Computed values

Compound, Symmetry, System, Functional, Mean distance to the nearest neighbour [Å], Distance between the film's outermost nuclei [Å], Shortest distance between two atoms [Å]
rhombohedral AuPd, "R-3m, no. 166", "(10-10)-oriented surface, 4.1 Å film", PBEsol, 2.701, 2.669, 2.667